First-principles data

ZnGaAsO in Pca21
functional: SevenNet-l3i5 (machine-learned potential)
E_f: -0.70 eV per atom

CuZn2Al in I-4m2
functional: hybrid DFT (HSE06)
E_f: -0.02 eV per atom

CsInSe in Cmcm
functional: BEEF-vdW
E_f: -0.82 eV per atom

Sn3C in R-3m
functional: BEEF-vdW
E_f: 0.52 eV per atom

SrInGe in C2/m
functional: r2SCAN+D3(BJ)
remark: doubtful: it includes the strain energy of another functional's geometry
E_f: -0.59 eV per atom

Li2HgPbO4 in I-42m
functional: DFT (r2SCAN)
remark: doubtful: it relaxed to a cell whose proportions differ from the given one's by over 8%
E_f: -1.26 eV per atom

Cu4Ag4Ge in I4/mmm
functional: DFT-PBEsol
E_f: 0.11 eV per atom

NaLuTe2 in R-3m
functional: DFT (LDA)
E_f: -1.25 eV per atom